Relaxed structures from a DFT study of Ti on Ga's site in Ga7AlAs8 (F-43m)

They can include metastable forms and reference structures, such as a clean host or a free molecule. Learned potentials proposed many of the starting structures, and made any amorphous part.

A periodic cell (Al4As32Ga27Ti, charge -1, net moment 2 μB), relaxed in HSE06:
64
Lattice="0 11.3396 0 -11.3396 0 0 0 0 11.3396" pbc="T T T"
Al -5.677 -0.001 0.004
Ga -5.662 5.664 0.005
Ga -8.509 8.51 0
As -7.092 1.42 1.409
As -1.456 1.38 1.373
As -4.241 4.248 1.419
As -9.87 4.309 1.36
As -7.071 7.102 1.41
As -1.412 7.082 1.414
As -9.921 9.935 1.417
As -4.264 9.907 1.403
Ti -11.327 2.827 2.841
Ga -5.671 2.834 2.832
Ga -8.492 5.684 2.806
Ga -11.334 8.506 2.832
Ga -5.661 8.502 2.83
Ga -2.845 11.329 2.799
Ga -2.843 5.683 2.857
Ga -8.49 11.334 2.857
As -4.237 1.424 4.246
As -7.091 4.256 4.248
As -7.065 9.908 4.249
As -1.408 9.937 4.245
As -9.876 1.36 4.307
As -1.456 4.297 4.286
As -9.922 7.081 4.252
As -4.269 7.096 4.259
Ga -5.66 0.01 5.657
Ga -8.491 2.809 5.674
Ga -2.843 2.87 5.678
Al -5.678 5.664 5.668
Ga -0.026 5.678 5.676
Ga -8.505 8.504 5.662
Ga -2.828 8.515 5.654
Al -11.311 11.322 5.687
As -7.064 1.419 7.098
As -1.409 1.423 7.072
As -9.92 4.251 7.073
As -4.264 4.266 7.1
As -7.086 7.088 7.085
As -1.418 7.108 7.092
As -9.918 9.903 7.103
As -4.247 9.93 7.079
Ga -8.506 0.007 8.501
Ga -2.828 0.013 8.494
Ga -11.334 2.836 8.502
Ga -5.661 2.839 8.505
Ga -8.509 5.668 8.499
Ga -2.824 5.671 8.505
Ga -11.333 8.498 8.508
Ga -5.666 8.51 8.499
As -9.92 1.416 9.927
As -4.27 1.409 9.911
As -7.07 4.26 9.906
As -1.413 4.252 9.925
As -9.921 7.091 9.917
As -4.253 7.085 9.92
As -7.088 9.925 9.919
As -1.417 9.913 9.9
Ga -2.844 2.809 11.325
Ga -8.493 2.864 11.323
Al -11.318 5.675 11.331
Ga -2.825 8.501 11.336
Ga -0.026 11.331 11.329

A periodic cell (Al4As32Ga27Ti, charge +1), relaxed in DD-RSH-CAM with forces of up to 0.12 eV/Å left:
64
Lattice="0 11.3396 0 -11.3396 0 0 0 0 11.3396" pbc="T T T"
Al -0.008 5.661 0.005
Al -5.669 11.336 0.003
As -7.077 1.425 1.405
As -1.419 1.417 1.389
As -4.257 4.258 1.409
As -7.088 7.089 1.411
As -1.403 7.093 1.405
As -9.915 9.913 1.41
As -4.252 9.924 1.41
As -9.958 4.219 1.451
Ga -5.664 2.838 2.828
Ga -8.494 5.68 2.841
Ga -2.85 5.7 2.8
Ga -11.336 8.508 2.831
Ga -5.666 8.502 2.831
Ga -8.479 11.324 2.8
Ga -2.849 11.328 2.843
Ti -0.03 2.795 2.872
As -4.254 1.424 4.247
As -7.074 4.26 4.243
As -9.915 7.095 4.243
As -1.407 9.929 4.247
As -9.901 1.403 4.265
As -1.417 4.28 4.25
As -4.257 7.082 4.262
As -7.083 9.921 4.253
Ga -5.662 -0.001 5.666
Ga -2.847 2.826 5.681
Ga -8.479 2.867 5.683
Ga -11.305 5.694 5.685
Al -5.67 5.665 5.671
Ga -8.502 8.507 5.67
Ga -2.833 8.514 5.662
Al -0.008 11.322 5.685
As -7.081 1.415 7.084
As -1.406 1.421 7.08
As -9.915 4.257 7.094
As -4.253 4.258 7.083
As -7.077 7.086 7.078
As -1.419 7.093 7.082
As -9.923 9.923 7.085
As -4.25 9.923 7.086
Ga -8.501 -0.001 8.499
Ga -2.831 0.005 8.495
Ga -11.335 2.837 8.501
Ga -5.667 2.838 8.506
Ga -8.5 5.685 8.506
Ga -2.832 5.674 8.499
Ga -11.33 8.498 8.508
Ga -5.668 8.506 8.502
As -9.914 1.424 9.913
As -4.258 1.405 9.923
As -7.088 4.259 9.919
As -1.405 4.262 9.914
As -9.934 7.072 9.937
As -4.248 7.089 9.917
As -7.077 9.932 9.921
As -1.416 9.923 9.915
Ga -8.495 2.829 11.326
Ga -2.852 2.866 11.307
Ga -5.671 5.678 11.331
Ga -8.498 8.501 11.323
Ga -2.832 8.507 11.333
Ga -11.306 11.324 11.314

A periodic cell (Al4As32Ga27Ti, net moment 1 μB), relaxed in DD-RSH-CAM:
64
Lattice="0 11.3396 0 -11.3396 0 0 0 0 11.3396" pbc="T T T"
Al -11.327 5.657 0.01
Al -5.672 11.336 0.001
As -7.078 1.421 1.402
As -1.467 1.389 1.374
As -9.898 4.256 1.413
As -4.251 4.259 1.409
As -7.079 7.098 1.409
As -1.404 7.085 1.408
As -9.916 9.923 1.411
As -4.263 9.911 1.404
Ga -5.666 2.839 2.827
Ga -8.49 5.682 2.819
Ga -2.853 5.698 2.828
Ga -11.334 8.507 2.83
Ga -5.665 8.5 2.831
Ga -8.474 11.323 2.824
Ga -2.859 11.324 2.821
Ti -0.023 2.798 2.869
As -4.252 1.422 4.249
As -7.076 4.263 4.247
As -9.916 7.086 4.244
As -1.406 9.938 4.243
As -9.854 1.38 4.287
As -1.465 4.295 4.277
As -4.265 7.093 4.265
As -7.072 9.911 4.252
Ga -5.661 0 5.666
Ga -8.474 2.843 5.684
Ga -2.856 2.848 5.684
Ga -11.331 5.682 5.674
Al -5.672 5.667 5.672
Ga -8.506 8.506 5.666
Ga -2.826 8.515 5.659
Al -11.327 11.333 5.675
As -7.07 1.416 7.095
As -1.406 1.425 7.071
As -9.916 4.256 7.085
As -4.264 4.263 7.095
As -7.082 7.087 7.079
As -1.416 7.095 7.085
As -9.924 9.921 7.087
As -4.245 9.923 7.086
Ga -8.505 0.003 8.5
Ga -2.824 0.008 8.493
Ga -11.334 2.837 8.501
Ga -5.666 2.837 8.508
Ga -8.506 5.681 8.505
Ga -2.827 5.671 8.504
Ga -11.334 8.502 8.505
Ga -5.668 8.507 8.501
As -9.915 1.423 9.921
As -4.265 1.403 9.914
As -7.079 4.26 9.909
As -1.405 4.258 9.923
As -9.937 7.079 9.931
As -4.248 7.089 9.917
As -7.082 9.931 9.92
As -1.415 9.921 9.913
Ga -2.854 2.838 11.31
Ga -8.491 2.851 11.325
Ga -5.669 5.675 11.333
Ga -8.505 8.504 11.327
Ga -2.827 8.502 11.336
Ga -11.332 11.334 11.326

A periodic cell (Al4As32Ga27Ti, charge -1, net moment 2 μB), relaxed in DD-RSH-CAM:
64
Lattice="0 11.3396 0 -11.3396 0 0 0 0 11.3396" pbc="T T T"
Ga -5.662 5.664 0.004
Ga -8.509 8.51 0
Al -5.679 11.338 0.005
As -7.091 1.419 1.407
As -1.46 1.375 1.364
As -4.241 4.248 1.419
As -9.87 4.315 1.354
As -7.07 7.102 1.409
As -1.409 7.081 1.411
As -9.921 9.935 1.417
As -4.265 9.91 1.4
Ti -11.327 2.826 2.842
Ga -5.67 2.834 2.833
Ga -8.493 5.685 2.805
Ga -11.333 8.506 2.832
Ga -5.661 8.502 2.829
Ga -2.845 11.33 2.799
Ga -2.845 5.686 2.857
Ga -8.489 11.332 2.858
As -4.236 1.424 4.246
As -7.09 4.259 4.249
As -1.405 9.94 4.247
As -9.873 1.35 4.317
As -1.46 4.305 4.292
As -9.921 7.08 4.252
As -4.274 7.094 4.264
As -7.064 9.907 4.25
Ga -5.66 0.01 5.657
Ga -8.49 2.809 5.676
Ga -2.843 2.871 5.678
Al -5.679 5.663 5.668
Ga -0.025 5.682 5.679
Ga -8.506 8.504 5.661
Ga -2.828 8.515 5.654
Al -11.311 11.319 5.689
As -7.063 1.418 7.1
As -1.406 1.421 7.068
As -9.92 4.251 7.073
As -4.266 4.268 7.097
As -7.084 7.086 7.082
As -1.419 7.109 7.094
As -9.918 9.904 7.102
As -4.247 9.929 7.079
Ga -8.507 0.008 8.502
Ga -2.827 0.013 8.493
Ga -11.333 2.836 8.502
Ga -5.661 2.839 8.505
Ga -8.509 5.668 8.499
Ga -2.825 5.671 8.505
Ga -11.332 8.499 8.508
Ga -5.665 8.509 8.499
As -9.92 1.416 9.928
As -4.274 1.404 9.914
As -7.069 4.26 9.905
As -1.41 4.255 9.927
As -9.923 7.09 9.919
As -4.253 7.085 9.92
As -7.085 9.928 9.921
As -1.419 9.911 9.899
Ga -2.845 2.809 11.322
Ga -8.493 2.865 11.322
Al -11.318 5.676 11.33
Ga -2.826 8.501 11.335
Ga -0.025 11.329 11.325
